| Compound | Space group | Case | experimental value | Functional | Remark | Electron affinity [eV] |
|---|---|---|---|---|---|---|
| BaZrGe2 | Pmn2_1 | (100) surface, slab thickness = 3.9 Å | - | GGA-PBEsol | - | 2.11 |
| ZrO2 (zirconium dioxide) | Pca2_1 | (010) surface, slab thickness = 15.2 Å | ZrO2 (phase not stated): electron affinity = 2.07 eV | DFT-LDA | - | 3.87 |
| SnPb2SeTe2 | P-3m1 | (10-10) surface, slab thickness = 15.4 Å | - | HSE06 hybrid DFT | - | 3.82 |
| ScGaO3 | R3c | (11-20) surface, slab thickness = 5.2 Å | - | DFT-LDA | - | 3.89 |
| HfO2 (hafnia) | - | film, in (001) orientation,, ca. 8 Å thick, outermost hafnium exchanged for tungsten | - | HSE06@PBE | - | 2.98 |
| InGaSSe | R3m | two-dimensional structure, 2L | - | r²SCAN+D4 | doubtful | 4.44 |
| Ga2O3 (gallium(III) oxide) | - | film, in (100) orientation,, ca. 12 Å thick, outermost gallium exchanged for indium | - | GGA-PBEsol | - | 4.64 |
| ordered PtS0.5Se1.5 | P2/m | two-dimensional structure, 2L | - | r²SCAN+D3(BJ) | - | 4.67 |